{"compound": "amorphous InZnO_x (In/Zn = 1/1)", "system": "O atom (bonded to 4 Zn; 3.74 Å from the defect) at interstitial H (charge -1; as a hydroxyl; nearest metals Zn at 2.3 Å, In at 2.5 Å, Zn at 2.5 Å, Zn at 2.7 Å and In at 3.0 Å)", "method": "r2SCAN meta-GGA", "remark": "such values missed their lab check; a learned potential made the glass; it may ionize in a larger cell; metals trap two of the electrons, and in HSE06 such forms are almost never as stable as charge +1; includes a lasting rearrangement of the glass", "oxygen-17 quadrupolar coupling C_Q [MHz]": -2.46, "quadrupolar asymmetry parameter ηQ": 0.53}